Computed values

According to r²SCAN, SnB2S4 (Cccm, #66) (remark: has imaginary modes; without LO-TO splitting) has a highest zone-center phonon of 780 cm⁻¹.
According to r²SCAN, TiAl3-type Pd3In (I4/mmm, #139) (remark: without LO-TO splitting) has a highest zone-center phonon of 199 cm⁻¹.
According to r²SCAN, CsRb2PdF5 (P4/mbm, #127) (remark: without LO-TO splitting) has a highest zone-center phonon of 536 cm⁻¹.
At the r2SCAN+U level, spinel zinc cobaltite (remark: without LO-TO splitting) shows a highest zone-center phonon of 730 cm⁻¹. Experimentally, ZnCo2O4 (spinel, Fd-3m) has a highest zone-centre phonon of 686.31 cm⁻¹ (A1g, highest Raman mode, cation-disordered electrodeposited film, Raman spectroscopy).
According to r²SCAN, antiperovskite Mn3PdN (Pm-3m, #221) (remark: without LO-TO splitting) has a highest zone-center phonon of 613 cm⁻¹.
According to r2SCAN+rVV10, InPS4 (C2/m, #12) (remark: without LO-TO splitting) has a highest zone-center phonon of 576 cm⁻¹.
According to r²SCAN, KClF6 (R-3, #148) (remark: without LO-TO splitting) has a highest zone-center phonon of 572 cm⁻¹.
According to r2SCAN+rVV10, KGdGeS4 (P21) (remark: without LO-TO splitting) has a highest zone-center phonon of 424 cm⁻¹.
At the r2SCAN+rVV10 level, Rb2Ba3Cu2Sb2S10 (C2/m, #12) (remark: without LO-TO splitting) shows a highest zone-center phonon of 419 cm⁻¹.
According to r²SCAN, GaRuSbO6 (P42nm, #102) (remark: without LO-TO splitting) has a highest zone-center phonon of 785 cm⁻¹.
At the r²SCAN level, Ag2Cr2RhS6 (C2/m, #12) (remark: without LO-TO splitting) shows a highest zone-center phonon of 389 cm⁻¹.
At the r²SCAN level, CuVF6 (I4/mmm, #139) (remark: has imaginary modes; without LO-TO splitting) shows a highest zone-center phonon of 659 cm⁻¹.
According to r²SCAN, La6WO12 (R-3, #148) (remark: without LO-TO splitting) has a highest zone-center phonon of 759 cm⁻¹.
According to r²SCAN, Ca5As3F (I4/mcm) (remark: without LO-TO splitting) has a highest zone-center phonon of 343 cm⁻¹.
At the r2SCAN+U level, CaFeSi2O6 (C2/c) (remark: without LO-TO splitting) shows a highest zone-center phonon of 1055 cm⁻¹.
According to r²SCAN, Pu2(CN2)3 (C2/m) (remark: without LO-TO splitting) has a highest zone-center phonon of 2049 cm⁻¹.